DFT results

an Ag<sub>2</sub>Nb<sub>4</sub>O<sub>11</sub>(01-12) slab (R-3c, no. 167) (0.5 O (out of AgO) termination above half a layer of NbO, AgO<sub>0.5</sub> (out of AgO) and O) was studied in r²SCAN, where its Δz of surface O (positive away from the slab center) equals 0.59 Å. Zn3Mo2O9 (P21/m) was studied in r²SCAN, where its ΔH<sub>f</sub> equals -1.93 eV per atom. Within r²SCAN+rVV10, a ZnScInSe<sub>3</sub>(011) slab (Cmcm, no. 63) (Zn termination above 2 Se) is found to have a γ<sub>surf</sub> of 0.50 J/m2. A Cl atom occupying an O lattice site in Bi<sub>2</sub>(SeO<sub>3</sub>)<sub>3</sub> (P2<sub>1</sub>/c, no. 14) (site 4e at 0.06 0.05 0.43) was studied in HSE, where its (0/+1) defect level above the top of the valence band equals 2.63 eV, its (0/+1) defect level below the bottom of the conduction band equals 2.15 eV, its (-1/0) defect level above the top of the valence band equals 2.95 eV and its (-1/0) defect level below the bottom of the conduction band equals 1.83 eV. A random mixed crystal of LuV0.25As0.75O4 (I41/amd, #141) was studied in r²SCAN, where its average first-neighbour V–O interatomic distance equals 1.71 Å and its average first-neighbour As–O interatomic distance equals 1.69 Å. a Ba<sub>3</sub>Al<sub>2</sub>P<sub>4</sub>(001) slab (Pnma, no. 62) (P termination above 2 Al, from the bulk band edges) was studied in HSE, where its electron affinity χ equals 3.24 eV. Within r²SCAN, a VMoC(0001) slab (P3m1, no. 156) (Mo termination above C) is found to have an E<sub>vac</sub> − E<sub>F</sub> of 4.65 eV. Within HSE, a perovskite CaCrO<sub>3</sub>(010) slab (O termination above Cr, from the bulk band edges) is found to have an ionization potential (IP) of 7.23 eV. a Ti<sub>7</sub>MoN<sub>8</sub>(110) slab (Fm-3m, no. 225) (half a layer of Ti<sub>4</sub>N<sub>4</sub> termination above Ti<sub>3</sub>MoN<sub>4</sub>) was studied in r²SCAN, where its E<sub>vac</sub> − E<sub>F</sub> equals 3.60 eV. Mn and W on each other's sites in double perovskite Ba2MnWO6 (Fm-3m) (charge: 0) was studied in r²SCAN+U, where its ΔE for site exchange of a nearby atom pair equals 3.29 eV. The (101) surface of TbNi2B2C (I4/mmm) (ending in half a plane of Tb over Ni) was studied in r²SCAN, where its Δz of surface Tb (positive away from the slab center) equals -0.21 Å. Within r²SCAN, the (130) surface of Ti3CuO (Cmcm) (ending in Cu over 3 Ti) is found to have a Δz of surface Cu (positive away from the slab center) of -0.16 Å. an In<sub>2</sub>TeS<sub>4</sub>(100) slab (I4/m, no. 87) (2 S termination above In<sub>2</sub>Te) was studied in r²SCAN+rVV10, where its occupied surface-state energy referenced to the valence band top equals 0.13 eV and its tensile surface stress τ averaged over in-plane directions equals 0.0 N/m. Within HSE, an Y interstitial in Y(BH<sub>4</sub>)<sub>3</sub> (Fm-3c, no. 226) is found to have a (+2/+3) defect level above the top of the valence band of 2.60 eV, a (+2/+3) defect level below the bottom of the conduction band of 3.29 eV, a (+1/+2) defect level above the top of the valence band of 4.13 eV, a (+1/+2) defect level below the bottom of the conduction band of 1.76 eV, a (0/+1) defect level above the top of the valence band of 4.82 eV and a (0/+1) defect level below the bottom of the conduction band of 1.07 eV. Within HSE, a complex of a N interstitial and a N interstitial in wurtzite AlN is found to have a (-2/-1) defect level above the top of the valence band of 3.46 eV and a (-2/-1) defect level below the bottom of the conduction band of 2.14 eV. Within r²SCAN+rVV10, a random solid solution of GeSe<sub>0.5</sub>S<sub>0.5</sub> (Pnma, no. 62) is found to have a ΔH<sub>f</sub> of -0.24 eV per atom.